Formula  Space group  Method  Electronic DOS in a window of about ±0.2 eV centered on the Fermi energy [states/eV per atom]
TaPd2  Cmcm  WC  0.590